DFT results

[r2SCAN+rVV10 with HSE06 band edges] BaCa5Te6 [C2/m], F on Te's site, site 4i at 0.26 0 0.74, in the growth that favours it most (remark: further charges may be stable): formation energy with the Fermi level at midgap = 0.43 eV
[r2SCAN+U] AlMoO3 [#11]: E_f = -2.6 eV/atom
[r2SCAN with HSE06 band edges] 15R-SiC [R3m], interstitial C: emission bandwidth at room temperature for hole capture by a center of charge 0 = 0.52 eV
[DD-RSH-CAM] CaGe4O9 [#5], substitutional Li on the Ca site: (0/−1) CTL above the VBM = 2.56 eV, (0/−1) CTL below the CBM = 4.58 eV